DFT results

Formula; Space group; System; Theory; Remark; Result
amorphous InGaZnO4 cooled from the melt at 3 K/ps; -; "O atom (bonded to 2 In and 2 Zn; 3.32 Å from the defect) at an O vacancy (charge 0; the missing O was bonded to 2 In, 1 Ga and 1 Zn; nearest metals Zn at 1.5 Å, In at 1.9 Å, Ga at 2.1 Å, In at 3.0 Å and Ga at 3.6 Å)"; r²SCAN; "not checked against measurements; a learned potential made the glass; includes a lasting rearrangement of the glass; with the core hole its sign may differ"; "initial-state O 1s core-level binding energy shift relative to the O average in the defect-free film -0.29 eV; initial-state contribution to the O 1s binding energy shift, referenced to the same atom with no defect present 0.18 eV"
cubic Y2O3; Ia-3; N on O's site next to interstitial H, charge 0; r²SCAN; such values missed their lab check, which had only other elements; "initial-state Y 3d BE shift vs. pristine bulk (one atom, 4.7 Å from defect center) -0.04 eV; initial-state Y 3d BE shift vs. pristine bulk (one atom, 4.8 Å from defect center) -0.05 eV; initial-state Y 3d BE shift vs. pristine bulk (one atom, 5.5 Å from defect center) -0.05 eV"